Calculated properties

HSE06 on r2SCAN geometries run on amorphous InGaZnO4 (cooled at 270 K/ps), Zn atom (bonded to 3 O at 1.88 to 1.94 Å), defect-free, quenched sample 6 (remark: such values missed their lab check; a learned potential made the glass) finished: ⁶⁷Zn NQCC (C_Q) = 49.3 MHz